| Crystal | Symmetry | System | Functional | Result |
|---|---|---|---|---|
| tetragonal TaCo4Al5 | P4/mmm | -0.5% biaxial strain parallel to (001) | vdW-DF2 | atomic volume 13.1 Å³ per atom |
| rhombohedral Hf2VS6 | R-3 | external pressure of 1 GPa | rev-vdW-DF2 | spin polarization near EF 95.18 %; largest single-site spin moment (m_max) 1.024 μ_B |
| Mo3Pt3Co2 | Pmm2 | +3% shear strain between [001] and [100] | BLYP | electronic DOS in a window of about ±0.2 eV centered on the Fermi energy 1.000 states/eV per atom; spin polarization near EF -20.17 %; largest single-site spin moment (m_max) 1.354 μ_B |
| monoclinic C3H5AuClN | P21/m | external pressure of 4 GPa | HSE06+D3 | calculated band-gap energy 4.01 eV |